DFT results

GaMe3 adsorbed on bare 4H-SiC(11-20), coverage 0.93 per nm², intact / RPBE-D3//r2SCAN+rVV10 (remark: the same calculation in r2SCAN+rVV10 missed its lab check; partly dissociated, with a bond stretched by over 18%; at best metastable, as a reacted form is lower in r2SCAN+rVV10) / adsorption energy E_ads (negative = exothermic) -2.13 eV
TaCl5 adsorbed on fluorinated bixbyite Y2O3(111), with 3.1 bridging F per nm², coverage 0.52 per nm², intact / r2SCAN+rVV10 (remark: not checked against measurements) / adsorption energy E_ads (negative = exothermic) -3.24 eV